DFT results

| compound | space group | system | theory | S (n-type, 10²⁰ cm⁻³, 300 K, τ ∝ 1/DOS) [μV/K] | thermopower at p = 10²⁰ cm⁻³ and T = 300 K with a scattering rate proportional to the density of states [μV/K] |
|---|---|---|---|---|---|
| tetragonal RbNaIn2Te4 | I422 | temperature: 300, doping: 20 | scattering in proportion to the density of states in r²SCAN with spin-orbit coupling | -4 | 164 |
| tetragonal Tl2CdSnTe4 | I-42m | temperature: 300, doping: 20 | scattering in proportion to the density of states in r²SCAN with spin-orbit coupling | -26 | 35 |
| monoclinic KAgAu2Se2 | C2/m | temperature: 300, doping: 20 | scattering in proportion to the density of states in r²SCAN with spin-orbit coupling | -51 | 48 |
| Cs2SrPbSn3 | P21/m | temperature: 300, doping: 20 | scattering in proportion to the density of states in r²SCAN with spin-orbit coupling | -124 | 144 |
| cubic Cs2MgGe4 | F-43m | temperature: 300, doping: 20 | scattering in proportion to the density of states in r²SCAN with spin-orbit coupling | -32 | 388 |
| KAgTe | P4/nmm | temperature: 300, doping: 20 | scattering in proportion to the density of states in r²SCAN with spin-orbit coupling | -9 | 72 |
| monoclinic CsInBiSb | Pc | temperature: 300, doping: 20 | scattering in proportion to the density of states in r²SCAN | -80 | 63 |